PBEsol predicts that Si: silicon with 3 O and 1 H added, in charge state +1, structure bd7bb4 has an energy relative to the starting structure of -0.49 eV.